| Compound | Symmetry | Functional | Result | experimental value |
|---|---|---|---|---|
| monoclinic NbCo2B | P2_1/c | r²SCAN | mass density 8.54 g/cc; E_compound − E_competing phases 47 meV/atom; atomization energy per atom 5.90 eV/atom; DOS at EF 0.45 per eV per atom | - |
| orthorhombic MgCd2Se3 | Cmc2_1 | r2SCAN+rVV10 | mass density 4.88 g/cc; E_compound − E_competing phases 6 meV/atom; atomization energy per atom 3.06 eV/atom | - |
| alpha-Fe2O(PO4) | - | r2SCAN+U | mass density 4.13 g/cc; E_compound − E_competing phases 1 meV/atom | density = 4.039 g/cm³ (α, single crystal) |
| cubic Zn4B6O13 | I-43m | r2SCAN+rVV10 | mass density 4.30 g/cc; E_compound − E_competing phases -50 meV/atom; atomization energy per atom 5.90 eV/atom | - |